DFT results

AlZn in Pmma, #51 by DFT-LDA (remark: doubtful: it includes the strain energy of another functional's geometry) -> ΔE$_{mix}$ vs. P63/mmc Al and P63/mmc Zn 64.37 meV/atom